Calculated properties

HSE06 ΔSCF on r2SCAN+rVV10 geometries gives a surface Hf atom (bonded to 5 O, and to N of the adsorbate; 0.8 Å below the adsorbate-free surface's top heavy atom) beside intact adsorbed HNMe2 on HfO2(001) (monoclinic, clean surface) (coverage 0.95 × 10¹⁴ cm⁻²) (remark: its lab check passed, but had no case like this; the surface is metastable, as it has a lower form; its calibration, in a metal, may not carry over; less sure for a transition metal in a compound) an E_B(Hf 4f7/2) (adsorbate-free surface E_vac = 0, calibrated to one experimental line) of 22.10 eV.
r2SCAN with HSE06 band edges gives the point defect W_Al in GaAl3P4 (P-43m, #215) (alloy with an ordered atomic arrangement) an E_ZPL (hole capture, initial charge 0) of 1.45 eV, a Franck–Condon shift for hole capture at charge 0 of 0.09 eV and an emission FWHM at 300 K for hole capture in charge state 0 of 0.16 eV.
HSE06 (partly with r2SCAN force constants) + T-matrix and Boltzmann transport predicts that Cu at the B position in BN (F-43m, #216) (charge -1, 1 unpaired electron, no free-carrier scattering, 1e20 defects/cm³) (remark: the same calculation in r2SCAN missed its lab check on dopants that give free carriers; the defect's scattering is probably a little low; leaves out scattering by the defect's spin or reorientation; rough, as its electronic state depends on the k-points; the force constants are rough) has an average defect scattering rate of 3 THz phonons from the force-constant difference alone of 0.84 ns⁻¹, an average defect scattering rate of 4 THz phonons from the force-constant difference alone of 3.2 ns⁻¹, an average defect scattering rate of 6 THz phonons from the force-constant difference alone of 30 ns⁻¹, an average defect scattering rate of 8 THz phonons from the force-constant difference alone of 240 ns⁻¹, an average defect scattering rate of 12 THz phonons from the force-constant difference alone of 210 ns⁻¹ and an average defect scattering rate of 16 THz phonons from the force-constant difference alone of 140 ns⁻¹.
r2SCAN+rVV10 on r2SCAN geometries gives one impact of a neutral 25 eV Ar atom on F-bearing amorphous SiO2, rearranged (0° incidence (along the normal), aimed 0.1 Å from the top Si atom, passing an F 0.8 Å above the top at 0.89 Å and an Si 0.4 Å below the top at 0.10 Å, slab temperature 0 K) (remark: not checked against measurements; one trajectory, not a mean; a learned potential made the glass) a total-energy difference, final state (relaxed slab, departed species at rest) minus initial state (undisturbed slab, free projectile) of 3.35 eV.
DFT (LDA) gives a perovskite (SrZrO3)_8 cell with 1 O missing and Mg occupying 1 of the Zr positions (lowest-energy configuration found, zero stress, space group P1, pseudocubic axes a ≤ b ≤ c, single-domain response at 0 K and constant strain) (remark: the same calculation in r2SCAN+rVV10 missed its lab check) a minimum eigenvalue of the total (electronic + ionic) dielectric tensor of 24.0, an intermediate principal value of the static permittivity tensor of 27.2 and a static relative permittivity ε_r (maximum principal value) of 32.3.
DFT-PBEsol predicts that a single Cu adatom on single-layer WS2 with its in-plane lattice constant expanded by 1.5% in both directions (remark: the same calculation in r2SCAN+rVV10 missed its lab check on metal adatoms) has an adatom adsorption energy, E_ads = E(slab+atom) − E(slab) − E(atom) of -1.544 eV.
r2SCAN+rVV10//rev-vdW-DF2 predicts that the reaction AlH3(N(CH3)3)* → AlH2(N(CH3)3)* + H* on Al/Ir-terminated IrAl(110) precovered with 9.8 F per nm² (slab cell with a surface area of 1.02 nm²) (remark: the same calculation in rev-vdW-DF2 missed its lab check on clean surfaces' barriers; the layer has a lower arrangement that the search missed; the surface itself rearranges; counts from the reactant's rearranged layer; the top may be too high, as its layer is in a higher form than the reactant's; the search may have missed a lower arrangement of the layer; may include a further rebuilding of the surface; the clean surface's value is doubtful) has a coverage-induced shift of the transition-state energy from its clean-surface value, both relative to the gas phase of -0.93 eV.
HSE06 on r2SCAN geometries (VASP) predicts that Ge-site V at the (111) ISF in germanium (Fd-3m, #227) (net charge +1 e) (remark: not checked against measurements; the charge may not stay on the guest) has a segregation energy at the site closest to the fault plane (negative = bound) of -0.048 eV and an E_seg at the near-fault site favoured by r2SCAN but not by this method, negative for binding of -0.039 eV.
LDA on r2SCAN+rVV10 geometries gives a free-standing (-111) slab of monoclinic (P21/c) Hf0.5Zr0.5O2 with 6 cation layers (Hf and Zr in alternate planes, with 2 H2O taken up on each face, doped with 2 Y for Hf and 1 O vacancy per 44 Å² cell, dopants in the second cation layer at the face with the higher vacuum level before doping) (remark: not checked against measurements) a solution energy E_sol with respect to C-type Y2O3 and monoclinic HfO2 of 0.433 eV per Y.
DFT-HSE06 gives the point defect Pd_Hf in hafnium zirconate (P-1, #2) (alloy with an ordered atomic arrangement) (remark: less sure for a partly filled d or f shell; a charge may not be stable; the host's gap may be too narrow) a (0/-) acceptor level above the valence band of 2.29 eV, a (0/-) acceptor level below the conduction band of 3.16 eV, a (-/2-) double acceptor level above the valence band of 2.40 eV and a (-/2-) double acceptor level below the conduction band of 3.05 eV.
transition-state theory on RPBE with PBEsol's prefactor predicts that a single adatom of Pd at a step of type A (square microfacet) on Pt(111) (remark: the same calculation in r2SCAN+rVV10 missed its lab check on barriers) has a jump rate per path parallel to the step at its foot, 25 °C of 1000 s⁻¹, a jump rate per path parallel to the step at its foot, 100 °C of 88000 s⁻¹, a jump rate per path parallel to the step at its foot, 250 °C of 1.4e+07 s⁻¹ and a jump rate per path parallel to the step at its foot, 400 °C of 2.4e+08 s⁻¹.
DD-r2SCAN + one-dimensional multiphonon theory with HSE06 coupling predicts that Ga on Ti's site in rutile TiO2 (P42/mnm) (net spin 1 μB at charge 0 and 0 μB at charge -1) (remark: depends on the cell's size; the host also self-traps holes; from an extrapolated curve; other routes probably dominate; such values missed their lab check badly, and real capture can be far faster) has a hole capture cross-section σ_p at 300 K via direct multiphonon emission, defect charge q = -1 before capture of 8e-16 cm².